| Compound | Case | Theory | Remark | Transition level above valence band of Si0.5Ge0.5 (+2/0) [eV] | Transition level below conduction band of Si0.5Ge0.5 (+2/0) [eV] | Transition level above valence band of amorphous SiO2 (+2/0) [eV] | Transition level below conduction band of amorphous SiO2 (+2/0) [eV] | Transition level above valence band of Si0.5Ge0.5 (0/-1) [eV] | Transition level below conduction band of Si0.5Ge0.5 (0/-1) [eV] |
|---|---|---|---|---|---|---|---|---|---|
| regular near-interface Si–Si bond in SiO₂/Si₀.₅Ge₀.₅(001) (Si₀.₅Ge₀.₅ pseudomorphic to Si) | 1.5 Å into the Si0.5Ge0.5 from interface 1, at a site bonded to 1 Ge + 1 O + 2 Si | HSE06 | one site in one model; one charge is only metastable; this method missed its lab check | -1.08 | 1.82 | 2.91 | 4.56 | 0.86 | -0.13 |